First-principles data

AlNi2 (P-3m1) (+4.5% uniaxial strain along [11-20]) was studied in GGA-PBEsol, where its average DOS within approximately ±0.2 eV of the Fermi level equals 0.509 states/eV per atom, its total energy per atom referenced to zero strain equals 4.888 meV/atom and its uniaxial stress (tension positive) equals 5.167 GPa.

Within TPSS, InLi7O4 (Pmmm) is found to have an average DOS within approximately ±0.4 eV of the Fermi level of 0.228 states/eV per atom.

Ge6O (P-31m) (at 5 GPa) was studied in PET-OMat-S (machine-learned potential), where its mean atomic volume equals 17 Å³/atom.

Within r2SCAN meta-GGA, NiCo2Al (P21/m) (on the lattice of IrCo2Ni) is found to have a magnetic moment of 0.9 μB per atom.

Hf4CN3 (Cmmm) (+0.75% uniaxial strain along [010]) was studied in PET-OMat-S (machine-learned potential), where its total energy per atom referenced to zero strain equals 0.888 meV/atom and its uniaxial stress (tension positive) equals 3.215 GPa.

TaSiC2 (P63mc) (at 5 GPa) was studied in GGA-PBEsol, where its mean atomic volume equals 12 Å³/atom.

CrMnSi2 (P21) was studied in DFT-LDA, where its average DOS within approximately ±0.2 eV of the Fermi level equals 0.793 states/eV per atom, its near-EF spin polarization equals -0.17 % and its largest local magnetic moment (spin contribution) equals 1.464 Bohr magnetons.

InSc2N3 (I4/mmm) was studied in PET-MAD-S 1.6 (machine-learned potential), where its mean atomic volume equals 12 Å³/atom.

SnHf2GeO8 (Cmmm) (+1.5% biaxial strain in the (010) plane, other dimensions held) was studied in GGA-PBEsol, where its hole effective mass mh* harmonically averaged over directions equals 1.745 m_0, its total energy per atom referenced to zero strain equals 9.221 meV/atom and its half-trace of the in-plane stress tensor (compression negative) equals 8.625 GPa.

Within GGA-PBE, Ni6Al7In2 (R3) (-1.2% uniaxial strain along [1-100]) is found to have an average DOS within approximately ±0.4 eV of the Fermi level of 0.298 states/eV per atom, a total energy per atom referenced to zero strain of 1.220 meV/atom and a uniaxial stress (tension positive) of -2.133 GPa.

PbBaOS (R3m) was studied in GGA-PBE, where its ΔEf equals -1.5 eV atom⁻¹.

Within r2SCAN meta-GGA, κ-AlFe3C (Pm-3m) is found to have a magnetic moment of 1.0 μB per atom.